Pd5Au3 in Cmmm by r²SCAN -> atomic volume 16 Å³ per atom
Te2Se in P3m1 by r2SCAN+D4 -> G 14 GPa, Young's modulus 35 GPa
MgRu₂O₆ in P4₂/mnm by r2SCAN+U -> magnetization M 0.0 μB/atom
TiMnAs(101̄1) in P6̄2m, sites: 1 by RPA, on RPBE's structures -> C adsorption energy (RPA) 1.42 eV
Zr₂NiGe₂(101̄) in C2/m, no spin by r²SCAN -> work function Φ 4.0 eV
SmTiO₃Cl in C2/m by HSE06 (remark: 4f levels left out) -> calculated band gap Eg 5.0 eV
Cu2MgSiS4 in I-42m by HSE06 -> calculated band gap Eg 3.0 eV; vs experiment: Cu2MgSiS4 (orthorhombic, Pmn21): band gap 3.2 eV
Ag₂BiGa₂Al₇S₁₆ in C2 by HSE06 -> calculated band gap Eg 1.9 eV
Gadox (Gd₂O₂S) by r2SCAN+rVV10 -> crystal density 7.40 g/cc, energy relative to competing phases -126 meV per atom, atomisation energy per atom 6.95 eV atom⁻¹; vs experiment: density 7.3 g/cm³ (Tb-activated phosphor)
MgZr₃₁Ga₁₆ in Fmm2 by r²SCAN -> magnetization M 0.0 μB/atom
CaSc2O4 in Fd-3m by r2SCAN+rVV10 -> magnetization M 0.0 μB/atom
NdCu₃S₃(112̄2) in P3̄1m by r²SCAN -> surface formation energy 0.5 J m⁻²